Compound & Symmetry & System & Method & Remark & Result \\
\hline
cubic CsO4Cl & F-43m & -0.5% uniaxial strain along [110] & DFT (PBE) & doubtful & hole mass (harmonic mean over directions) 4.226 m_e \\
Sn3PtS8 & R-3m & - & DFT (LDA) & - & hole mass (harmonic mean over directions) 1.224 m_e \\
monoclinic TaVMoO8 & Cm, No. 8 & - & DFT (PBEsol) & - & hole mass (harmonic mean over directions) 2.239 m_e \\
monoclinic Mg3Zn3S4Se2 & Cm, No. 8 & - & WC & doubtful: it relaxed to a cell whose proportions differ from the given one's by over 8% & hole mass (harmonic mean over directions) 0.514 m_e \\
monoclinic LiAgP2S6 & C2, No. 5 & - & DFT (PBEsol) & doubtful & hole mass (harmonic mean over directions) 0.985 m_e \\
cubic Cs3YBr6 & Fm-3m, No. 225 & - & DFT (PBEsol) & doubtful & hole mass (harmonic mean over directions) 2.452 m_e \\
Na4SSe & P4/mmm & -1% biaxial strain in the (001) plane & DFT (LDA) & doubtful & hole mass (harmonic mean over directions) 0.746 m_e \\
hexagonal Li3Cl2Br & P-6m2, No. 187 & - & MS2 & - & hole mass (harmonic mean over directions) 0.858 m_e \\
orthorhombic AuSi2N3 & Cmc21, No. 36 & +2.4% biaxial strain in the (100) plane, other dimensions held & DFT (r2SCAN) & - & hole mass (harmonic mean over directions) 0.961 m_e; mean in-plane stress, positive in tension 9.554 GPa \\
CaAl2ZrO6 & R32 & at 3 GPa & DFT (PBE) & - & hole mass (harmonic mean over directions) 0.979 m_e \\
orthorhombic Ba2SrTi3O9 & Cmmm, No. 65 & - & DFT (PBE) & doubtful & hole mass (harmonic mean over directions) 1.193 m_e \\
WSnO4 & Pnna & +1.2% biaxial strain in the (010) plane & DFT (PBEsol) & doubtful & hole mass (harmonic mean over directions) 2.193 m_e \\